{"compound": "rhombohedral B4 In1 P2 Sb3", "space_group": "R3m", "system": "4 GPa", "method": "HSE06", "cell volume per atom [Å^3/atom]": 17.3}
{"compound": "tetragonal Fe3Si (triiron silicide)", "space_group": "I4/mmm", "method": "MACE-MPA-0 (machine-learned potential)", "highest Γ-point phonon frequency of the simulation cell [cm^-1]": 311.4}
{"compound": "tetragonal Au1 Br2 Cs3", "space_group": "I4/mmm", "method": "r2SCAN", "directionally averaged hole effective mass (harmonic mean) [m_e]": 0.975}
{"compound": "tetragonal Ag1 Hf1 Sc4", "space_group": "P4/mmm", "method": "HSE06", "calculated band gap E_g [eV]": 0.00}
{"compound": "Gd3AlC", "space_group": "Pm-3m", "method": "PBEsol", "cell volume per atom [Å^3/atom]": 23.1}
{"compound": "RbNaZn2P2", "space_group": "P-3m1", "method": "r2SCAN", "mean κ_lat (T = 300 K) [W/m-K]": 3.594, "κ_L perpendicular to c at 300 K [W/m-K]": 4.857, "lattice thermal conductivity κ_L along c at 300 K [W/m-K]": 1.069, "orientation-averaged phonon thermal conductivity at 300 K for isotopically pure material [W/m-K]": 3.711}
{"compound": "triclinic ordered Al0.75Ga1.25SiO5", "space_group": "P1", "method": "r2SCAN", "average bond length from Ga to its 5 closest atoms [Å]": 1.929}
{"compound": "tetragonal Rh1 W4", "space_group": "I4/mmm", "method": "BEEF-vdW", "formation energy from the elements [eV/atom]": 0.19}